At the scalar-relativistic r²SCAN level, an isolated pair of neutral Cr and Zr atoms (lowest electronic state found) shows a HOMO energy at 2 Å of -3.48 eV.
At the RPBE level, aluminum impurity at the CSL Σ9 (221)[1-10] symmetric tilt boundary in fcc rhodium (1 solute atom per 0.87 nm²) (remark: only its sign in r2SCAN was checked against measurements) shows a Rice-Wang change in work of separation per solute atom, solute at its most stable site on either fracture surface (negative if embrittling) of -0.17 eV.
At the transition-state theory on optB88-vdW//r²SCAN+rVV10 level, the reaction [C6H5N]H* + InMe3 → [C6H5N]InMe2* + CH4 (InMe3 = trimethylindium) at a full inhibitor layer of aniline (bound by aniline → C6H6N* + ½ H2; 2.6 per nm²) on Mo(110) (clean surface) (1.54 nm² supercell, gas pressure 10 Pa) (remark: not checked against measurements; its electronic state is in doubt; with estimated vibrations) shows a kB T² d ln k/dT for the reaction from the adsorbed state at 250 °C of 1.36 eV and a lg(k/s⁻¹) for the reaction starting from the adsorbed state, 250 °C of -2.3.
According to r²SCAN+rVV10, the reaction Hf* + 4 CF3COOH(g) → Hf vacancy holding 4 H + Hf(CF3COO)4(g) at a top Hf atom (originally bonded to 6 O) on HfO2(-111) (monoclinic phase, bare surface) (surface area of 1.31 nm² per cell) (remark: this method missed its lab check on which materials etch) has a net reaction energy per atom removed of -1.86 eV.
At the RPBE//r²SCAN+rVV10 level, the removal of one surface atom as AlO(g) on O-covered Al(110) at a coverage of 2.2 O atoms/nm², starting from the clean surface (surface area of 0.90 nm² per cell) (remark: not checked against measurements; an upper bound) shows a minimum removal energy over the sites sampled, any ligands coming from the surface of 4.50 eV.
According to PBEsol + Boltzmann transport with a constant mean free path, Mo2N (space group I41/amd, tetragonal) (at the r2SCAN equilibrium geometry) (remark: the same calculation in r2SCAN missed its lab check; the lattice has imaginary phonons at 295 K in one or more functionals) has an ordinary Hall coefficient R0 at 295 K in a weak field parallel to a (negative for electron-like carriers) of -1.57 ×10⁻¹⁰ m³/C, a low-field ordinary RH (295 K, H ∥ c) of -1.72 ×10⁻¹⁰ m³/C and an ordinary Hall coefficient R0 in the weak-field limit at 295 K, averaged over directions (negative for electron-like carriers) of -1.62 ×10⁻¹⁰ m³/C.
According to transition-state theory on rev-vdW-DF2//r²SCAN+rVV10, Si3H8 adsorbed on 2×1-reconstructed Si(100) with both atoms of each dimer terminated by one H apiece (1.18 nm² supercell, gas pressure 10 Pa) (remark: not checked against measurements) has a log10 of the equilibrium site occupancy (fraction of sites) by the intact molecule at 250 °C, neglecting reactions of -9.2.
According to rev-vdW-DF2, the cleavage of adsorbed CHNH into adsorbed HCN and one H adatom on the Si-terminated (021) face of TiSi2 in the C49 structure (lattice constants ordered a < c < b) (remark: this method missed its lab check) has an ETS − EIS, with the adsorbed reactant as initial state of 0.81 eV.